Relaxed structures from a DFT study of interstitial B in InAlP2 (P-4m2)

They can include metastable forms and reference structures, such as a clean host or a free molecule. Learned potentials proposed many of the starting structures, and made any amorphous part.

A periodic cell (Al12BIn12P24, charge +1), relaxed in r2SCAN with forces of up to 0.13 eV/Å left:
49
Lattice="-4.0164 -8.0328 -5.6938 4.0164 -8.0328 5.6938 -8.0328 4.0164 5.6938" pbc="T T T"
P -4.013 -6.171 -4.023
B -3.998 -8 -2.878
Al -6.103 -5.911 -2.868
P -5.837 -7.988 -1.698
P -2.183 -7.999 -1.696
P -1.999 -12.065 -1.569
P -6.038 -3.952 -1.552
P -2.005 -3.915 -1.544
In -7.964 -8.005 -0.075
In -0.062 -7.999 -0.058
In -4.025 -11.994 -0.047
In -8.043 -3.967 0.003
In -4.028 -3.976 -0.018
In -4.007 -7.978 0.132
P -0.034 -10.026 1.496
P -7.981 -6.008 1.502
P -0.027 -5.962 1.486
P -4.045 -1.959 1.518
P -8.014 -1.946 1.523
P -4.01 -10.031 1.552
P -4.018 -5.948 1.578
P 0.018 -1.782 1.668
Al -6.028 -10.004 2.817
Al -2.005 -9.999 2.838
Al -9.938 -6.081 2.824
Al -1.995 -5.986 2.835
Al -6.033 -1.963 2.832
Al -2.079 -2.037 2.821
Al -9.965 -1.879 2.849
Al -6.032 -5.992 2.858
P -5.989 -12.021 4.086
P -6.028 -8.015 4.128
P -1.999 -7.991 4.107
P 1.971 -7.989 4.061
P -6.061 -3.973 4.117
P -2.028 -3.999 4.129
P -5.998 0.056 4.11
In -8.023 -8.066 5.704
In -4.003 -7.982 5.654
In 0.002 -7.986 5.664
In -4.046 -3.984 5.672
In -8 0.107 5.694
P -4.032 -5.988 7.214
P -0.025 -5.971 7.192
P -4.005 -1.963 7.197
Al -6.046 -5.981 8.483
Al -2.018 -5.99 8.489
Al -6.031 -1.967 8.464
In -4.023 -3.981 11.206

A periodic cell (Al24BIn24P48, charge +3), relaxed in r2SCAN:
97
Lattice="0 8.0328 11.3876 8.0328 -12.0491 0 8.0328 12.0491 0" pbc="T T T"
In 4.012 -4.027 0.014
In 8.027 -4.033 0.01
In 12.044 -4.023 0.018
In 4.019 -0.03 0.008
In 8.029 -0.036 0.025
In 12.037 -0.028 0.009
In 4.044 4.032 0.012
In 8.031 3.976 0.022
In 12.014 4.031 0.012
P 4.065 2 1.524
P 11.99 2.001 1.528
P 8.029 9.921 1.461
P 8.029 -6.059 1.593
P 4.003 -2.017 1.57
P 8.027 -2.042 1.573
P 12.052 -2.012 1.575
P 8.029 1.97 1.567
P 4.022 6.02 1.561
P 8.028 5.985 1.55
P 12.031 6.02 1.56
P 8.032 -10.206 1.739
Al 6.03 6.006 2.847
Al 10.023 6.008 2.848
Al 6.06 9.936 2.775
Al 9.998 9.938 2.777
Al 5.988 -6.021 2.855
Al 10.064 -6.023 2.857
Al 6.011 -2.047 2.853
Al 10.039 -2.048 2.856
Al 6.037 2.026 2.858
Al 10.017 2.028 2.861
Al 2.15 2.13 2.857
Al 13.909 2.13 2.852
B 8.044 12.624 3.215
P 6.331 12.086 3.988
P 9.765 12.079 4.008
P 5.995 -0.011 4.119
P 10.054 -0.011 4.121
P 6.029 8.011 4.149
P 6.023 -4.032 4.152
P 10.033 -4.034 4.154
P 6.032 4.013 4.157
P 10.023 4.015 4.159
P 2.024 4.051 4.186
P 14.034 4.052 4.181
P 10.028 8.012 4.151
In 8.027 -4.042 5.698
In 8.022 -0.015 5.703
In 4.047 4.044 5.715
In 8.026 4.004 5.718
In 12.012 4.046 5.709
In 16.059 4.025 5.701
In 4.013 7.992 5.677
In 8.028 7.963 5.693
In 12.043 7.992 5.678
In 4.146 -0.005 5.819
In 11.867 -0.011 5.85
In 8.031 12.009 6.003
P 8.027 -2.029 7.237
P 12.015 9.991 7.244
P 8.027 -6.033 7.257
P 3.998 2.028 7.259
P 8.028 1.985 7.253
P 12.059 2.032 7.26
P 4.018 6.029 7.269
P 8.026 5.994 7.269
P 12.035 6.026 7.269
P 8.027 9.916 7.315
P 4.036 9.983 7.253
P 8.029 14.114 7.309
Al 6.025 -2.036 8.528
Al 10.024 -2.04 8.532
Al 2.002 6.005 8.541
Al 14.049 6.005 8.541
Al 6.027 2.001 8.554
Al 10.026 2.003 8.555
Al 6.023 6.005 8.56
Al 10.028 6.004 8.56
Al 6.013 10.004 8.597
Al 10.042 10.003 8.594
Al 6.01 14.044 8.585
Al 10.046 14.047 8.583
P 5.984 -0.038 9.839
P 10.078 -0.037 9.834
P 2.031 4.005 9.834
P 14.026 4.004 9.834
P 2.021 8.024 9.84
P 14.032 8.026 9.838
P 6.034 12.027 9.845
P 10.025 12.027 9.842
P 6.017 3.996 9.854
P 10.04 3.996 9.856
P 6.025 7.998 9.866
P 10.033 7.999 9.865
In 8.033 0.169 11.26
In 8.029 15.95 11.316
In 8.026 19.966 11.33

A periodic cell (Al24BIn24P48, charge +1), relaxed in r2SCAN:
97
Lattice="0 8.0328 11.3876 8.0328 -12.0491 0 8.0328 12.0491 0" pbc="T T T"
In 8.045 -8.242 0.02
In 8.041 -4.085 0.019
In 4.014 -0.012 0.016
In 12.063 -0.021 0.01
In 8.037 8.236 0.018
B 8.033 12.049 1.209
P 8.04 -6.153 1.523
P 8.041 -2.041 1.535
P 4.01 2 1.548
P 8.044 2.014 1.489
P 12.074 1.992 1.541
P 4.023 6.013 1.532
P 12.055 6.012 1.53
P 8.039 6.135 1.502
P 4.003 -2.017 1.56
P 12.071 -2.02 1.56
P 8.045 -10.255 1.765
P 8.039 10.255 1.775
Al 6.03 -6.051 2.822
Al 10.048 -6.047 2.824
Al 6.034 -2.016 2.831
Al 10.042 -2.015 2.838
Al 6.052 1.992 2.803
Al 10.033 1.989 2.803
Al 6.038 6.024 2.811
Al 10.037 6.022 2.811
Al 2.091 1.987 2.963
Al 13.992 1.983 2.955
Al 5.956 10.055 2.973
Al 10.12 10.057 2.978
P 6.035 -4.035 4.108
P 10.047 -4.035 4.113
P 6.036 -0.001 4.117
P 10.052 0 4.122
P 6.066 3.999 4.082
P 10.013 3.996 4.083
P 6.037 8.003 4.143
P 10.041 8.001 4.142
P 2.043 0.007 4.237
P 14.045 0.003 4.231
P 2.035 4.021 4.155
P 14.048 4.016 4.151
In 4.084 3.973 5.649
In 11.999 3.966 5.643
In 8.039 -4.032 5.657
In 4.067 0.043 5.715
In 8.043 0.015 5.661
In 12.023 0.037 5.717
In 8.039 4.001 5.679
In 4.017 8.007 5.67
In 8.038 8.014 5.702
In 12.064 8.009 5.666
In 8.039 16.033 5.673
In 8.042 12.044 5.753
P 8.039 -6.049 7.2
P 8.037 -2.009 7.193
P 8.04 1.999 7.242
P 4.088 5.972 7.176
P 8.038 6.001 7.238
P 11.986 5.967 7.165
P 4.067 10.044 7.176
P 12.007 10.052 7.171
P 4.042 2.024 7.277
P 12.039 2.023 7.273
P 8.041 10.013 7.255
P 8.04 14.066 7.267
Al 5.974 -1.963 8.406
Al 10.096 -1.959 8.409
Al 2.076 5.938 8.4
Al 13.997 5.933 8.391
Al 6.043 6.005 8.544
Al 10.032 6.003 8.54
Al 6.031 10.032 8.538
Al 10.046 10.034 8.54
Al 6.051 1.991 8.563
Al 10.028 1.994 8.561
Al 6.029 14.064 8.557
Al 10.047 14.062 8.559
P 2.259 8.012 9.538
P 13.814 8.003 9.531
P 6.047 -0.055 9.829
P 10.039 -0.048 9.828
P 2.01 4.045 9.837
P 6.04 4 9.846
P 10.041 4.002 9.848
P 14.067 4.046 9.834
P 6.014 8.02 9.831
P 10.061 8.019 9.83
P 6.026 12.044 9.828
P 10.054 12.044 9.835
In 8.032 -4.046 10.44
In 4.024 4.013 11.383
In 12.056 4.012 11.382
In 8.039 8.007 11.361
In 4.019 12.037 11.375
In 12.066 12.034 11.374
In 8.038 12.106 11.374

A periodic cell (Al24BIn24P48, charge -1), relaxed in r2SCAN:
97
Lattice="0 8.0328 11.3876 8.0328 -12.0491 0 8.0328 12.0491 0" pbc="T T T"
In 8.03 -4.069 0.028
In 4.022 -3.992 -0.001
In 12.015 -0.013 0.008
In 8.068 -8.257 0.054
In 8.064 8.263 0.064
In 2.95 -0.003 0.533
B 0.635 0.009 1.15
P 8.047 -6.14 1.531
P 8.031 -2.004 1.519
P 8.036 1.995 1.476
P 12.066 1.998 1.54
P 4.025 6.016 1.53
P 12.052 6.016 1.528
P 8.046 6.124 1.508
P 3.989 -2.058 1.618
P 12.069 -2.009 1.56
P 3.995 2.053 1.605
P 8.103 -10.268 1.728
P 8.101 10.288 1.742
Al 6.029 -6.045 2.824
Al 10.053 -6.027 2.84
Al 6.027 -2 2.827
Al 10.033 -1.997 2.824
Al 6.045 1.992 2.792
Al 10.02 1.987 2.791
Al 6.042 6.036 2.818
Al 10.04 6.011 2.828
Al 14.063 1.981 2.865
Al 6.029 10.066 2.894
Al 2.052 2.08 2.982
Al 10.084 9.976 3.001
P 6.038 -4.028 4.112
P 10.048 -4.009 4.114
P 6.025 0.011 4.122
P 10.05 0.01 4.121
P 6.079 4.002 4.081
P 10.009 3.983 4.091
P 14.053 4 4.123
P 6.043 8.027 4.131
P 2.035 0.016 4.203
P 14.074 0.014 4.177
P 2.038 4.083 4.22
P 10.039 7.946 4.208
In 12.014 3.975 5.636
In 8.041 -4.027 5.665
In 4.032 0.036 5.705
In 8.032 0.022 5.656
In 12.064 0.044 5.674
In 4.11 3.987 5.663
In 8.034 4.02 5.697
In 16.047 4.004 5.683
In 4.026 8.023 5.676
In 8.021 8.006 5.73
In 12.077 8 5.687
In 8.056 12.038 5.732
P 8.017 -6.04 7.212
P 8.025 -1.995 7.19
P 8.04 2.003 7.244
P 4.103 5.977 7.17
P 11.995 5.964 7.183
P 4.086 10.08 7.157
P 12.006 10.051 7.185
P 4.049 2.016 7.276
P 12.048 2.021 7.263
P 8.008 6.003 7.271
P 8.014 10.024 7.263
P 8.038 14.065 7.258
Al 5.971 -1.962 8.429
Al 10.105 -1.955 8.381
Al 2.079 5.948 8.377
Al 13.994 5.943 8.43
Al 10.02 6.011 8.539
Al 10.025 10.023 8.535
Al 6.053 2.007 8.578
Al 10.036 1.996 8.559
Al 6.016 6.107 8.608
Al 6.014 9.944 8.591
Al 6.036 14.06 8.564
Al 10.048 14.073 8.553
P 2.29 8.018 9.426
P 13.798 8.01 9.567
P 6.061 -0.041 9.843
P 10.043 -0.044 9.819
P 6.036 4.028 9.847
P 2.009 4.054 9.83
P 10.009 8.016 9.836
P 6.027 12.031 9.818
P 10.048 12.047 9.824
P 10.038 4.006 9.851
P 14.089 4.039 9.856
P 5.762 8.028 9.938
In 8.038 -4.03 10.447
In 7.882 8.019 11.276
In 12.06 4.021 11.385
In 4.026 12.019 11.375
In 12.062 12.038 11.369
In 8.028 12.097 11.376

A periodic cell (Al24BIn24P48, atomic moments summing to 0.4 μB), relaxed in r2SCAN:
97
Lattice="0 8.0328 11.3876 8.0328 -12.0491 0 8.0328 12.0491 0" pbc="T T T"
In 12.061 -4.083 0.019
In 4.027 -3.789 0.05
In 0.062 -0.016 -0.001
In 7.998 -0.006 0.006
In 4.035 3.793 0.048
B 3.761 0.007 1.262
P 8.067 -10.051 1.528
P 8.039 -6.034 1.525
P 12.066 -2.034 1.53
P 8.037 2.009 1.54
P 12.064 2.02 1.485
P 4.023 5.904 1.528
P 8.041 6.02 1.525
P 12.053 6.135 1.507
P 8.066 10.032 1.548
P 8.03 -2.013 1.553
P 4.041 -1.793 1.779
P 4.048 1.806 1.768
Al 6.023 -6.027 2.812
Al 10.044 -6.047 2.828
Al 10.056 -2.008 2.824
Al 10.071 1.998 2.798
Al 14.062 1.989 2.788
Al 6.035 6.01 2.826
Al 10.052 6.029 2.818
Al 6.042 10.044 2.826
Al 6.09 -2.011 2.947
Al 1.988 1.993 2.906
Al 6.095 2.015 2.932
Al 10.017 10.05 2.927
P 6.036 -4.056 4.149
P 10.049 -4.025 4.107
P 10.056 0.007 4.113
P 14.083 0.007 4.117
P 10.076 4.002 4.088
P 14.025 3.991 4.074
P 6.034 8.027 4.109
P 10.037 8.004 4.148
P 1.998 0.006 4.196
P 6.059 0.013 4.197
P 1.984 4.019 4.15
P 6.065 4.037 4.16
In 12.069 0.022 5.65
In 16.007 3.965 5.637
In 8.049 -4.04 5.676
In 4.025 0 5.716
In 8.064 0.058 5.688
In 4.02 3.991 5.656
In 8.097 3.992 5.665
In 12.056 4.007 5.676
In 4.024 8.022 5.653
In 8.031 8.006 5.68
In 12.05 8.016 5.689
In 8.033 12.081 5.709
P 7.959 -6.09 7.159
P 7.979 -1.976 7.152
P 4.026 2.018 7.249
P 12.06 2.004 7.237
P 4.019 6.002 7.191
P 8.09 5.985 7.201
P 12.052 6.007 7.237
P 4.019 10.05 7.181
P 8.073 10.044 7.186
P 12.054 10.022 7.238
P 8.061 2.027 7.273
P 8.027 14.071 7.269
Al 9.983 -1.948 8.382
Al 1.943 5.931 8.375
Al 6.072 5.958 8.421
Al 6.066 10.084 8.421
Al 6.024 -2.012 8.531
Al 6.029 2.021 8.549
Al 10.058 6.01 8.546
Al 14.046 6.014 8.542
Al 10.048 10.034 8.531
Al 10.07 1.987 8.561
Al 6.017 14.045 8.556
Al 10.053 14.071 8.55
P 1.727 8.011 9.451
P 6.192 8.022 9.578
P 10.077 -0.054 9.829
P 6.037 0.002 9.827
P 6.018 4.045 9.836
P 10.06 4 9.842
P 14.059 4.005 9.842
P 2.035 4.051 9.83
P 10.02 8.025 9.831
P 14.083 8.027 9.832
P 6.016 12.009 9.825
P 10.047 12.05 9.82
In 3.92 8.015 10.517
In 8.054 -0.012 11.364
In 8.039 4.018 11.376
In 12.054 8.014 11.351
In 8.035 12.043 11.365
In 12.056 12.114 11.372
In 8.049 16.069 11.371

A periodic cell (Al24BIn24P48, charge +2, atomic moments summing to 0.5 μB), relaxed in r2SCAN with forces of up to 0.13 eV/Å left:
97
Lattice="0 8.0328 11.3876 8.0328 -12.0491 0 8.0328 12.0491 0" pbc="T T T"
In 8.03 -8.031 0.016
In 4.009 -4.017 0.002
In 8.013 -4.019 0.025
In 12.07 -4.038 0.007
In 16.034 0.003 0.005
In 3.995 4.008 0.008
In 8.014 4.016 0.015
In 12.085 4.024 0.008
In 8.028 8.024 0.002
In 3.938 0.014 0.06
In 7.932 0.008 0.089
P 12 -1.999 1.511
P 12.028 1.998 1.533
P 12.069 6.021 1.547
P 8.01 10.037 1.544
P 8.018 -10.046 1.559
P 8.026 -6.028 1.565
P 4.009 -2.017 1.556
P 8.016 -2.02 1.577
P 3.998 2.028 1.589
P 8.025 2.032 1.587
P 3.997 6.013 1.554
P 8.027 6.023 1.559
Al 6.002 6.013 2.823
Al 10.056 6.013 2.808
Al 5.988 10.064 2.805
Al 10.034 10.051 2.813
Al 6.025 -6.03 2.864
Al 10.026 -6.025 2.862
Al 6.004 -2.011 2.869
Al 10.022 -2.005 2.862
Al 1.985 2.019 2.865
Al 6.009 2.023 2.876
Al 10.037 1.997 2.858
Al 14.051 1.984 2.852
P 10.03 -4.013 4.15
P 2.027 -0.019 4.136
P 6.032 0.009 4.147
P 10.082 4.029 4.13
P 14.06 3.993 4.137
P 5.911 8.041 4.089
P 10.106 8.033 4.09
P 6.015 -4.022 4.159
P 10.042 0.002 4.154
P 14.05 -0.032 4.162
P 1.997 4.017 4.16
P 6.014 4.05 4.17
In 8.008 8.03 5.415
In 8.069 4.021 5.64
In 8.024 -4.019 5.703
In 4.032 0.026 5.69
In 8.034 0.032 5.704
In 12.04 -0.004 5.712
In 3.999 4.022 5.713
In 12.075 3.988 5.696
In 3.969 8.036 5.734
In 12.056 8.03 5.716
In 8.059 12.019 5.658
In 8.024 16.02 5.705
P 8.035 -6.05 7.234
P 8.035 -1.992 7.237
P 12.073 6.004 7.234
P 12.074 10.058 7.23
P 4.011 2.013 7.253
P 12.043 1.998 7.255
P 8.034 2.07 7.255
P 3.995 6.024 7.262
P 3.997 10.045 7.264
P 8.026 13.984 7.259
P 8.05 6.269 7.389
P 8.048 9.812 7.391
B 8.529 8.034 8.167
Al 6.042 -1.984 8.533
Al 6.015 2.024 8.544
Al 14.075 5.998 8.533
Al 6.011 14.037 8.55
Al 10.041 14.072 8.548
Al 10.019 -2.012 8.557
Al 10.042 1.987 8.551
Al 10.141 5.892 8.562
Al 1.986 6.025 8.557
Al 5.939 6.05 8.619
Al 5.94 10.02 8.622
Al 10.143 10.175 8.562
P 9.845 8.037 9.7
P 6.04 0.011 9.83
P 10.027 -0.011 9.844
P 1.999 4.02 9.843
P 6.023 4.021 9.844
P 14.064 4.002 9.832
P 1.971 8.031 9.847
P 14.043 8.031 9.792
P 10.039 3.963 9.881
P 5.946 8.034 9.915
P 6.013 12.042 9.853
P 10.047 12.1 9.886
In 12.088 8.04 11.365

A periodic cell (Al24BIn24P48, charge -2, atomic moments summing to 0.4 μB), relaxed in r2SCAN:
97
Lattice="0 8.0328 11.3876 8.0328 -12.0491 0 8.0328 12.0491 0" pbc="T T T"
In 8.013 -4.056 0.032
In 4.004 -3.982 0.006
In 12.025 0 0.006
In 8.009 4.127 0.004
In 8.047 -8.274 0.054
In 2.881 0.006 0.571
B 0.576 -0.001 1.163
P 8.03 -6.134 1.525
P 8.018 -1.992 1.524
P 8.016 2.02 1.465
P 12.045 2.009 1.545
P 4.008 6.029 1.539
P 12.033 6.027 1.535
P 8.034 6.226 1.468
P 3.97 -2.047 1.632
P 12.064 -2 1.565
P 3.972 2.062 1.611
P 8.072 -10.277 1.709
P 8.095 10.315 1.873
Al 6.016 -6.034 2.823
Al 10.03 -6.018 2.842
Al 6.013 -1.995 2.83
Al 10.023 -1.988 2.823
Al 6.028 2.003 2.79
Al 9.996 2.005 2.788
Al 10 6.032 2.812
Al 6.051 6.055 2.796
Al 14.048 1.998 2.864
Al 6.006 10.076 2.938
Al 2.017 2.085 2.978
Al 10.089 9.982 3.055
P 6.028 -4.022 4.121
P 10.034 -3.998 4.118
P 6.021 0.018 4.119
P 10.027 0.024 4.112
P 6.069 4.021 4.07
P 9.99 4.003 4.086
P 14.036 4.015 4.124
P 6.018 8.025 4.146
P 2.04 0.036 4.222
P 14.046 0.041 4.191
P 2.013 4.09 4.218
P 10.035 7.94 4.232
In 4.095 3.997 5.649
In 11.994 3.983 5.631
In 8.03 -4.029 5.678
In 8.022 0.026 5.665
In 4.036 0.059 5.714
In 12.034 0.063 5.675
In 8.018 4.028 5.693
In 16.029 4.02 5.691
In 4.005 8.025 5.695
In 8.004 8.013 5.735
In 12.074 8.003 5.709
In 8.043 12.058 5.73
P 8.008 -6.034 7.231
P 8.015 -1.99 7.199
P 8.024 2.017 7.25
P 4.078 5.972 7.178
P 11.986 5.961 7.193
P 4.054 10.095 7.158
P 12.006 10.07 7.186
P 4.042 2.037 7.281
P 12.021 2.032 7.261
P 7.996 6.006 7.276
P 8.006 10.036 7.261
P 8.015 14.077 7.268
Al 10.08 -1.957 8.415
Al 2.064 5.968 8.427
Al 5.969 -1.958 8.451
Al 10.011 6.022 8.544
Al 13.983 5.978 8.466
Al 10.022 10.032 8.534
Al 6.037 2.022 8.588
Al 10.019 2.006 8.566
Al 5.998 6.116 8.606
Al 5.995 9.956 8.582
Al 6.003 14.062 8.565
Al 10.04 14.068 8.553
P 2.337 8.041 9.45
P 13.807 8.05 9.593
P 6.045 -0.024 9.846
P 10.02 -0.029 9.831
P 2.016 4.031 9.82
P 14.042 4.031 9.833
P 10.009 8.028 9.841
P 6.01 12.035 9.822
P 10.031 12.049 9.831
P 6.021 4.043 9.852
P 10.02 4.015 9.856
P 5.761 8.043 9.926
In 8.059 -4.429 10.443
In 7.879 8.033 11.269
In 12.047 4.024 11.386
In 4.007 12.03 11.38
In 12.048 12.05 11.372
In 8.036 16.497 11.367

A periodic cell (Al12BIn12P24, charge +1), relaxed in r2SCAN with forces of up to 0.25 eV/Å left:
49
Lattice="-4.0164 -8.0328 -5.6938 4.0164 -8.0328 5.6938 -8.0328 4.0164 5.6938" pbc="T T T"
Al -6.024 -6.026 -2.856
P -5.984 -8.027 -1.551
P -2.049 -4.05 -1.641
P -5.991 -4.017 -1.571
P -1.914 -12.043 -1.5
P -1.91 -8.001 -1.486
In -3.956 -12.016 0.003
In -7.963 -8.02 0.048
In -3.958 -8.047 0.006
In -7.956 -4.002 0.019
In -4.002 -4.024 -0.001
P -0.853 -2.009 0.975
P -3.93 -6.023 1.537
P -4.152 -2 1.538
P 0.011 -14.102 1.566
P -3.972 -10.033 1.564
P 0.035 -10.038 1.568
P -7.821 -6.003 1.56
P 0.049 -5.961 1.576
P -8.036 -1.998 1.555
B 0.673 -1.966 1.802
Al -10.031 -2.055 2.824
Al -5.961 -10.018 2.865
Al -1.968 -10.031 2.857
Al -5.877 -6.012 2.886
Al -1.965 -6.008 2.852
Al -6.074 -2.012 2.877
Al -2.265 -2.001 2.95
Al -9.677 -5.997 2.993
P -5.944 -12.051 4.141
P -1.972 -8.018 4.131
P 1.971 -7.98 4.052
P -1.965 -4.003 4.149
P -5.966 -8.022 4.164
P -5.975 -4.005 4.178
P -5.948 0.021 4.152
In -8.028 -11.86 5.502
In -8.032 -0.187 5.502
In -7.947 -8.042 5.744
In -3.96 -8.023 5.705
In 0.015 -8.011 5.689
In -3.966 -4 5.725
In -7.948 -3.994 5.766
P 0.019 -6.008 7.233
P -3.973 -6.016 7.252
P -3.952 -1.994 7.268
Al -5.986 -6.016 8.517
Al -1.974 -6.017 8.535
Al -5.971 -1.938 8.522

A periodic cell (Al24BIn24P48, charge +1), relaxed in r2SCAN with forces of up to 0.11 eV/Å left:
97
Lattice="0 8.0328 11.3876 8.0328 -12.0491 0 8.0328 12.0491 0" pbc="T T T"
In 8.071 -8.046 0.021
In 8.068 -4.003 0.021
In 4.023 0.015 0.007
In 8.036 0.001 -0.001
In 12.05 -0.011 0.003
In 4.016 4.011 0.002
P 11.168 6.01 0.962
P 8.182 -6.025 1.538
P 12.053 -2.011 1.545
P 4.008 6.024 1.536
P 7.872 6.024 1.541
P 8.024 10.04 1.548
P 8.047 -10.049 1.559
P 4.02 -2.011 1.569
P 8.048 -1.999 1.556
P 4.019 2.01 1.558
P 8.021 2.008 1.551
P 12.054 2.005 1.575
B 12.682 6.044 1.812
Al 10.018 2.01 2.845
Al 6.017 10.037 2.849
Al 10.019 10.038 2.843
Al 10.11 -6.024 2.879
Al 6.048 -2.007 2.85
Al 10.054 -2.007 2.852
Al 2.018 2.007 2.86
Al 6.019 2.012 2.858
Al 14.083 2.017 2.857
Al 5.937 6.02 2.872
Al 9.755 6.023 2.947
Al 6.34 -6.012 2.986
P 2.006 -0.008 4.141
P 6.026 0.001 4.141
P 10.043 0.005 4.137
P 14.05 -0.001 4.131
P 6.013 8.03 4.143
P 10.041 8.033 4.148
P 6.08 -3.98 4.183
P 10.058 -4.008 4.154
P 2.023 4.01 4.163
P 6.025 4.014 4.16
P 10.041 4.014 4.151
P 14.111 4 4.184
In 8.076 -3.973 5.729
In 4.016 -0.008 5.687
In 8.035 0.006 5.686
In 12.05 0.001 5.691
In 0.038 4 5.74
In 4.025 4.009 5.714
In 8.027 4.006 5.714
In 12.07 4.042 5.696
In 4.026 8.042 5.711
In 8.009 8.025 5.688
In 12.073 8.018 5.692
In 8.021 12.039 5.68
P 8.017 -6.003 7.231
P 4.013 1.993 7.25
P 12.044 2.016 7.226
P 8.034 6.025 7.242
P 12.048 6.033 7.249
P 4.011 10.047 7.246
P 8.001 10.024 7.22
P 12.049 10.036 7.236
P 8.045 -1.977 7.265
P 8.033 2.001 7.252
P 4.021 6.024 7.252
P 8.029 14.029 7.254
Al 6.029 -2.017 8.534
Al 6.02 2.001 8.527
Al 10.046 2.011 8.536
Al 6.033 6.034 8.54
Al 10.039 6.025 8.54
Al 14.053 6.035 8.542
Al 1.984 6.067 8.503
Al 6.01 10.039 8.538
Al 10.008 9.992 8.486
Al 10.034 14.044 8.524
Al 6.009 14.057 8.533
Al 10.049 -1.995 8.553
P 6.07 0.002 9.835
P 10.051 0.009 9.834
P 6.069 4.006 9.83
P 10.041 4.02 9.825
P 14.046 4.02 9.822
P 1.937 4.051 9.763
P 2.016 8.041 9.841
P 6.028 8.033 9.841
P 10.041 8.028 9.836
P 14.062 8.038 9.844
P 6.012 12.047 9.826
P 9.967 11.995 9.763
In 3.988 4.217 11.21
In 12.02 11.829 11.206
In 12.044 4.019 11.382
In 0.007 8.035 11.386
In 8 12.035 11.386
In 8 16.078 11.384

A periodic cell (Al12BIn12P24, charge -1), relaxed in r2SCAN with forces of up to 0.19 eV/Å left:
49
Lattice="-4.0164 -8.0328 -5.6938 4.0164 -8.0328 5.6938 -8.0328 4.0164 5.6938" pbc="T T T"
Al -2.031 -5.999 -2.863
Al -2.069 -10.022 -2.824
Al -6.056 -6.224 -2.797
P -1.979 -8.01 -1.573
P -2.011 -3.966 -1.61
P -2.059 -12.001 -1.491
P -6.149 -4.282 -1.455
P -5.851 -8.108 -1.446
In -4.026 -4.051 -0.06
In -0.048 -16.008 0.044
In -0.058 -11.876 0.12
In -8.168 -4.105 0.061
In -3.127 -8.267 0.719
P -4.563 -10.228 1.496
P 0.105 -9.727 1.541
P -4.062 -6.039 1.522
P -0.082 -5.943 1.485
P -8.064 -2.005 1.474
P -4.023 -2.015 1.464
P -0.038 -1.972 1.543
P -0.041 -13.984 1.571
P -8.119 -6.111 1.56
B -1.527 -9.036 2.337
Al -6.023 -1.99 2.732
Al -2.707 -10.604 2.813
Al -6.072 -6.062 2.78
Al 1.864 -5.962 2.844
Al -2.077 -5.871 2.791
Al -6.377 -10.082 2.906
Al -2.042 -1.929 2.853
P -1.849 -7.926 3.916
P -5.937 -4.003 3.968
P -6.129 -12.098 4.146
P -6.129 -8.033 4.15
P 2.023 -7.982 4.115
P -2.069 -3.944 4.095
P -6.023 -0.015 4.08
In -3.948 -8.105 5.48
In -7.878 -3.87 5.514
In -0.006 -8.047 5.631
In -0.114 -4.123 5.64
In -3.951 -0.03 5.592
In -8.021 0.075 5.649
In -4.045 -4.011 5.665
P -3.977 -6.085 7.117
P -0.005 -6.088 7.233
P -4.246 -2.006 7.199
Al -2.028 -6.052 8.484
Al -5.947 -5.96 8.486

A periodic cell (Al12BIn12P24, charge -1), relaxed in r2SCAN:
49
Lattice="-4.0164 -8.0328 -5.6938 4.0164 -8.0328 5.6938 -8.0328 4.0164 5.6938" pbc="T T T"
Al -2.227 -10.045 -3.091
Al -6.015 -6.046 -2.925
P -2.076 -12.036 -1.672
P -2.107 -8.066 -1.671
P -2.047 -4.037 -1.666
P -6.087 -8.017 -1.578
P -6.059 -4.06 -1.593
In -4.04 -8.068 -0.069
In -8.108 -4.239 -0.05
In -4.026 -4.019 -0.077
In -0.058 -4.023 -0.071
In -8.115 -7.823 -0.026
B -8.694 -6.018 1.231
P -0.035 -14.042 1.412
P 0.066 -6.07 1.42
P -3.796 -6.042 1.444
P -4 -10.063 1.494
P -0.018 -10.057 1.46
P -8.043 -2.183 1.532
P -4.112 -2.028 1.489
P -0.28 -2.016 1.458
P -7.67 -6.047 2.693
Al -10.106 -2.045 2.749
Al -1.999 -10.077 2.795
Al -5.978 -10.036 2.812
Al -1.866 -6.042 2.792
Al -6.063 -2.071 2.824
Al -2.163 -2.01 2.831
Al -5.458 -6.071 3.051
P -6.063 -12.064 4.042
P 2 -8.038 4.026
P -1.969 -8.062 4.091
P -2.008 -4.033 4.105
P -6.082 -0.039 4.066
P -5.835 -8.128 4.214
P -5.867 -4.001 4.204
In -8.036 -7.977 5.503
In -8.063 -4.101 5.508
In 0.04 -8.051 5.635
In 0.017 -4.047 5.64
In -3.882 -8.163 5.778
In -3.916 -3.942 5.789
P -4.008 -6.054 7.196
P -0.014 -6.05 7.197
P -3.952 -1.868 7.223
Al -6.04 -6.04 8.446
Al -6.001 -1.995 8.445
Al -2.028 -6.06 8.499
In -4.046 -4.041 11.304
